DFT results

* Si, Au–O complex (Au$_\text{Si}$–O$_\text{i}$), charge state 0, total spin 1/2, point group approx. Cs: r²SCAN on HSE06 geometries net spin magnetization summed over all Au sites 0.16 electrons, net spin magnetization summed over all O sites 0.00 electrons, net spin magnetization summed over all Si sites 0.84 electrons